DFT results

Compound, Functional, Remark, Result
α-Ta(100)/scheelite ZrGeO₄(001) interface, r2SCAN+rVV10, -, shortest interatomic distance across the interface 2.06 Å; interfacial dipole shift 0.0889 eV
"cubic ZrB₁₂(111)/cubic HfO₂(111) interface, coincidence cell 3", r2SCAN+rVV10, this method failed a lab check: work of separation, work of separation 1.75 J m-2